formula & case & functional & remark & segregation energy from a substitutional site in bulk IrAl (negative if bound) (most stable site) [eV] \\
\hline
Ni substituting for Ir at the Σ3 (111)[1-10] symmetric tilt grain boundary in CsCl-type IrAl & one solute atom per 0.62 nm² & RPBE & not checked against measurements & -0.25 \\